First-principles data

FeVW6Se16 [Pmm2] / r²SCAN+rVV10 / net magnetization 0.0 μB/atom
TiTaGe4 (titanium tantalum germanide) [F222] / r²SCAN / volume 16 A^3/atom
SmPaO4 (samarium protactinium oxide) [Fd-3m] / r²SCAN (remark: 4f levels left out) / calculated band gap Eg 3.2 eV
Ca2MgPd13Si2 (calcium magnesium palladium silicide) [P4mm], (1 1 3)-oriented surface / r²SCAN / specific surface energy 1.4 J/m²
Cu13Ta6Nb6O36 (copper tantalum niobium oxide) [C2/m], compare: mixture / LDA against the same mixture relaxed again / ΔE_LDA vs. competing-phase mixture 68 meV per atom
Hf4Ge2N3 [P6_3/mmc], neutral vacant Ge site (Va_{Ge}) / r²SCAN / total magnetic moment change ΔM upon vacancy formation 0.00 μB
Cu6BN [P-3m1] / r²SCAN / mass per unit volume 7.51 g/cm3 / energy relative to competing phases 63 meV per atom / cohesive energy 4.58 eV/atom / N(EF) 0.22 per eV per atom
ScNiAs [P-62m] / r²SCAN / volume 15 A^3/atom